Computed values

| Compound | Space group | Theory | Result |
|---|---|---|---|
| Sn$_4$In$_2$Ba | Cmmm | r2SCAN | spectral width of the hyperbolic regime 0.00 eV; average interband contribution to Im(ε) in the 800–2500 nm range 58 |
| YF3 | P63/m | GW (G0W0 from r2SCAN) | calculated band gap 12.56 eV |
| Ag$_2$ZrCs$_2$Po$_4$ | C222 | r2SCAN+rVV10 | m$_h$* (∥ b) 0.39 m_0; effective mass of holes in the c direction 0.86 m_0; hole effective mass along the a axis 1.1 m_0 |
| Sn$_3$RhMg | C2/m | r2SCAN | average Mg Bader charge 1.54 e; average Rh Bader charge -1.49 e; average Sn Bader charge -0.02 e |